First-principles data

Formula & Symmetry & Case & Theory & Density of states within about 0.4 eV of the Fermi level [states/eV per atom] \\
\hline
trigonal In3 Pt2 & P-3m1, no. 164 & Be-on-In substitution (11-fold site), on 1 of 18 sublattice sites & DFT-r2SCAN & 0.238 \\